Calculated properties

HSE06 + transition-state theory with r2SCAN prefactors run on an O vacancy in amorphous InGaZnO4, 168-atom sample no. 2 (remark: a learned potential made the glass; not checked against measurements) finished: trap-limited defect diffusivity at 100 °C as log10(D in cm²/s), E_F at the CBM, trapping in charge state 0 = -17.4, trap-limited defect diffusivity at 200 °C as log10(D in cm²/s), E_F at the CBM, trapping in charge state 0 = -14.1, trap-limited defect diffusivity at 300 °C as log10(D in cm²/s), E_F at the CBM, trapping in charge state 0 = -12.0, trap-limited defect diffusivity at 400 °C as log10(D in cm²/s), E_F at the CBM, trapping in charge state 0 = -10.6